DFT results

baddeleyite-type HfO2, Ni replacing Hf, charge -1, spin 1/2, about C1 symmetry, nucleus: O with 3 Hf at 2.09 to 2.20 Å and 1 Ni at 2.16 Å, 2.16 Å from the atom with the most spin / hybrid DFT (HSE06) (remark: the ground state is unsure) / p-projected spin magnetization within the atom's PAW sphere 0.045 electrons
α-quartz SiO2 (P3221, no. 154), interstitial H complexed with Ga replacing Si, charge -1, spin 1/2, about C1 symmetry, nucleus: O with 2 Si at 1.60 Å, 2.89 Å from the atom with the most spin / hybrid DFT (HSE06) (remark: this charge is never the stable one) / p-projected spin magnetization within the atom's PAW sphere 0.034 electrons